Computed values

Task: estimate the PET-OMAD-S (machine-learned potential) result for L21 TiRu2Al.
Answer: min. optical phonon freq. at Γ (imag. as negative) 213.6 cm-1

Q: What does DFT-r2SCAN give for TaNb3Ni2 (No. 38) (biaxially strained by -2.4% in the (100) plane)?
A: The min. optical phonon freq. at Γ (imag. as negative) is 118.1 cm-1.

Task: estimate the DFT-r2SCAN result for Ta5Rh (P4/mmm) (+2% biaxial strain in the (001) plane).
Answer: min. optical phonon freq. at Γ (imag. as negative) 66.86 cm-1

Task: estimate the DFT-r2SCAN result for Zn2PBr (No. 122).
Answer: min. optical phonon freq. at Γ (imag. as negative) 43.17 cm-1, average high-frequency dielectric constant 5.821, n_avg (long-wavelength limit, mean over directions) 2.413 and double refraction (n_e − n_o) 0.043

Task: estimate the DFT-HSE06 result for SnHg2ZnS4 (No. 121).
Answer: min. optical phonon freq. at Γ (imag. as negative) 26.20 cm-1

Q: What does PET-OMAD-S (machine-learned potential) give for Mo2SiGe (Amm2)?
A: The min. optical phonon freq. at Γ (imag. as negative) is 156.5 cm-1.

Q: What does MACE-MPA-0+D3(BJ) (machine-learned potential) give for strontium thioaluminate (SrAl2S4) (No. 97)?
A: The min. optical phonon freq. at Γ (imag. as negative) is 55.42 cm-1.

Q: What does DFT-PBEsol give for hexagonal Pd2Ge (No. 189) (biaxially strained by +1% in the (0001) plane)?
A: The min. optical phonon freq. at Γ (imag. as negative) is 61.62 cm-1.

Task: estimate the DFT-HSE06 result for LaLuV2O8 (I-4m2).
Answer: min. optical phonon freq. at Γ (imag. as negative) 92.78 cm-1

Task: estimate the DFT-PBEsol result for WPt2Ni (I4/mmm) (on the lattice of WRu2Ni).
Answer: min. optical phonon freq. at Γ (imag. as negative) 141.7 cm-1

Q: What does DFT-r2SCAN give for MgZnTe2 (No. 26)?
A: The min. optical phonon freq. at Γ (imag. as negative) is 39.75 cm-1, the average lattice thermal conductivity at 300 K is 10.07 W m⁻¹ K⁻¹ and the mean κ_lat of the monoisotopic crystal at T = 300 K is 10.43 W m⁻¹ K⁻¹.

Task: estimate the DFT-r2SCAN result for Ga5NP3As (No. 44).
Answer: min. optical phonon freq. at Γ (imag. as negative) 71.04 cm-1, average lattice thermal conductivity at 300 K 17.27 W m⁻¹ K⁻¹ and mean κ_lat of the monoisotopic crystal at T = 300 K 17.60 W m⁻¹ K⁻¹

Q: What does MACE-MPA-0 (machine-learned potential) give for IrPd3Cu4 (P4/mmm)?
A: The min. optical phonon freq. at Γ (imag. as negative) is 61.34 cm-1.

Q: What does DFT-HSE06 give for BaMgTe2 (R-3m)?
A: The min. optical phonon freq. at Γ (imag. as negative) is 79.71 cm-1.

Task: estimate the HSE06+D3(BJ) result for arsenic(III) selenide (As2Se3) (No. 12) (-1.5% uniaxial strain parallel to [100]).
Answer: min. optical phonon freq. at Γ (imag. as negative) 54.12 cm-1

Task: estimate the DFT-PBEsol result for LiSc2NbO6 (R3) (+1.5% biaxial strain in the (0001) plane).
Answer: min. optical phonon freq. at Γ (imag. as negative) 156.3 cm-1

Task: estimate the DFT-r2SCAN result for Cd3SnSeTe3 (No. 160) (constrained to the Cd3ZnSeTe3 lattice).
Answer: min. optical phonon freq. at Γ (imag. as negative) -32.98 cm-1

Q: What does PET-OMAD-S (machine-learned potential) give for Cu2InAlS4 (No. 121) (-3% uniaxial strain parallel to [001])?
A: The min. optical phonon freq. at Γ (imag. as negative) is 68.82 cm-1.

Q: What does DFT-r2SCAN give for SnGe3C2 (P3m1) (+1.6% biaxial strain in the (0001) plane, other dimensions held)?
A: The min. optical phonon freq. at Γ (imag. as negative) is 73.57 cm-1.

Experimentally, unstrained CaCO3 (calcite, R-3c) has a thermal conductivity of 3.4 W/(m K) (295 K), a thermal conductivity of 4.6 W/(m K) (single crystal, in the basal plane, 273 K) and a thermal conductivity of 5.526 W/(m K) (along c, 298 K).
Q: What does DFT-r2SCAN give for calcite CaCO3 (R-3c) (+1.5% biaxial strain in the (10-10) plane)?
A: The min. optical phonon freq. at Γ (imag. as negative) is 98.82 cm-1, the average lattice thermal conductivity at 300 K is 3.123 W m⁻¹ K⁻¹, the phonon thermal conductivity κ_ph in the plane normal to c at 300 K is 3.101 W m⁻¹ K⁻¹, the lattice thermal conductivity in the c direction at 300 K is 3.165 W m⁻¹ K⁻¹ and the mean κ_lat of the monoisotopic crystal at T = 300 K is 3.137 W m⁻¹ K⁻¹.

Task: estimate the DFT-PBEsol result for Cu2Ga2Se3Te (No. 5) ([100]–[010] shear strain: +1.2%).
Answer: min. optical phonon freq. at Γ (imag. as negative) 60.06 cm-1

Measurements on unstrained Al0.5Ga0.5As (alloy, F-43m) find a thermal conductivity of 11 W/(m K) (alloy).
Task: estimate the DFT-PBEsol result for GaAlAs2 (No. 156) (biaxially strained by +1% in the (0001) plane).
Answer: min. optical phonon freq. at Γ (imag. as negative) 61.69 cm-1, average lattice thermal conductivity at 300 K 33.33 W m⁻¹ K⁻¹, phonon thermal conductivity κ_ph in the plane normal to c at 300 K 35.26 W m⁻¹ K⁻¹ and mean κ_lat of the monoisotopic crystal at T = 300 K 33.78 W m⁻¹ K⁻¹

Task: estimate the DFT-HSE06 result for Cu4Al3GaGe4 (No. 107).
Answer: min. optical phonon freq. at Γ (imag. as negative) 58.37 cm-1

Task: estimate the DFT-PBEsol result for YSc4InN6 (No. 156).
Answer: min. optical phonon freq. at Γ (imag. as negative) 86.51 cm-1

Task: estimate the DFT-PBEsol result for white tin (elemental tin) (uniaxial [100] strain of +1.5%, laterally clamped).
Answer: min. optical phonon freq. at Γ (imag. as negative) 41.94 cm-1

Q: What does DFT-PBEsol give for MgZnIn4O8 (No. 216)?
A: The min. optical phonon freq. at Γ (imag. as negative) is 78.97 cm-1, the average high-frequency dielectric constant is 4.431, the average lattice thermal conductivity at 300 K is 16.85 W m⁻¹ K⁻¹, the mean κ_lat of the monoisotopic crystal at T = 300 K is 16.95 W m⁻¹ K⁻¹, the n_avg (long-wavelength limit, mean over directions) is 2.105 and the double refraction (n_e − n_o) is 0.000.

Task: estimate the DFT-PBEsol result for MgCdZn2S4 (No. 8) (+2.4% biaxial strain parallel to (001), zero out-of-plane strain).
Answer: min. optical phonon freq. at Γ (imag. as negative) 60.01 cm-1, average high-frequency dielectric constant 5.639 and n_avg (long-wavelength limit, mean over directions) 2.375

Q: What does PET-OMAD-S (machine-learned potential) give for CaMgPH (No. 129)?
A: The min. optical phonon freq. at Γ (imag. as negative) is 103.7 cm-1.

Task: estimate the r²SCAN+D3(BJ) result for Cu2MoBr6 (No. 148).
Answer: min. optical phonon freq. at Γ (imag. as negative) 45.50 cm-1

Q: What does r²SCAN+D3(BJ) give for Ba4Te3S (Pm-3m)?
A: The min. optical phonon freq. at Γ (imag. as negative) is 22.45 cm-1, the average high-frequency dielectric constant is 5.153, the n_avg (long-wavelength limit, mean over directions) is 2.270 and the double refraction (n_e − n_o) is 0.000.

Task: estimate the PET-OMAD-S (machine-learned potential) result for KAsTe2 (No. 160).
Answer: min. optical phonon freq. at Γ (imag. as negative) 56.11 cm-1

Q: What does r²SCAN+D3(BJ) give for MoCl6 (P-31m) (at 0.5 GPa)?
A: The min. optical phonon freq. at Γ (imag. as negative) is 74.99 cm-1.